Simulation summary

compound & method & remark & result \\
\hline
a-Sb$_{44}$Se$_{27}$Te$_{24}$P$_5$ & r2SCAN with HSE06's shift & a learned potential made the glass & index of refraction (n) for 1550 nm light 4.369 \\
a-Si$_{0.59}$B$_{0.41}$O$_{1.01}$N$_{0.52}$ & r2SCAN with HSE06's shift & a learned potential made the glass & calculated optical gap E$_{opt}$ from Tauc extrapolation 5.00 eV; index of refraction (n) for 633 nm light 1.634 \\
a-Hf$_{0.77}$Mg$_{0.23}$O$_{1.64}$N$_{0.09}$ & DFT (r2SCAN) & a learned potential made the glass & total dielectric constant (electronic + ionic) 18.1 \\
amorphous Si70N24O6 at 2.441 g/cm³ & r2SCAN+rVV10 & a learned potential made the glass & Young modulus 133 GPa; average coordination number 3.60; mean nearest-neighbour bond distance 2.083 Å; formation energy E$_f$ -0.482 eV per atom; pressure (p) -2.9 GPa \\
a-Al$_2$O$_3$-La$_2$O$_3$-Ta$_2$O$_5$-SiO$_2$ (21.9 mol% La$_2$O$_3$, 21 mol% Ta$_2$O$_5$ and 9.5 mol% SiO$_2$, balance Al$_2$O$_3$) & a learned potential & - & density (d) 5.162 g/cm3; number of atoms per unit volume 74.46 atoms/nm³; mean cation co-ordination number 5.386 \\
a-Te$_{51.7}$Ge$_{32}$S$_{16.3}$ & a learned potential & - & density (d) 4.774 g/cm3; number of atoms per unit volume 30.45 atoms/nm³; average coordination number 2.713 \\
a-Se$_{47}$Ge$_{32}$S$_{21}$ & r2SCAN with HSE06's shift & a learned potential made the glass & index of refraction (n) for 1550 nm light 2.342 \\
a-Y$_{0.36}$Al$_{0.27}$La$_{0.27}$Sr$_{0.1}$O$_{1.05}$N$_{0.26}$ & r2SCAN with HSE06's shift & a learned potential made the glass & calculated optical gap E$_{opt}$ from Tauc extrapolation 3.81 eV; index of refraction (n) for 633 nm light 2.032 \\
amorphous Ge27Ag20Ga19Se34 & r2SCAN with HSE06's shift & a learned potential made the glass & index of refraction (n) for 1550 nm light 4.497 \\
amorphous B$_2$O$_3$/Al$_2$O$_3$-doped SiO$_2$ (8 mol% B$_2$O$_3$ and 6.3 mol% Al$_2$O$_3$) & r2SCAN+rVV10 & a learned potential made the glass & mass per unit volume 2.258 g/cm3; Young modulus 61.2 GPa; mean number of nearest neighbours around a cation 3.88; mean nearest-neighbour bond distance 1.607 Å; formation energy E$_f$ -2.92 eV per atom \\
a-In$_2$O$_3$-SiO$_2$-MgO (26.2 mol% SiO$_2$ and 9.8 mol% MgO, balance In$_2$O$_3$) & r2SCAN with HSE06's shift & a learned potential made the glass & index of refraction (n) for 633 nm light 1.992 \\
amorphous Sb30Te65Se5 & r2SCAN with HSE06's shift & a learned potential made the glass & index of refraction (n) for 1550 nm light 4.895 \\
a-S$_{44}$Ge$_{36}$Se$_{20}$ & DFT (r2SCAN) & a learned potential made the glass & total dielectric constant (electronic + ionic) 7.72 \\
amorphous Al33Sr30Hf28Zr9 oxynitride with 22% N & DFT (r2SCAN) & a learned potential made the glass & total dielectric constant (electronic + ionic) 13.9 \\
a-Sn$_{0.58}$In$_{0.42}$O$_{1.79}$ & r2SCAN with HSE06's shift & a learned potential made the glass & index of refraction (n) for 633 nm light 2.088 \\
amorphous Si65B18Al17 oxide & DFT (r2SCAN) & a learned potential made the glass & total dielectric constant (electronic + ionic) 4.16 \\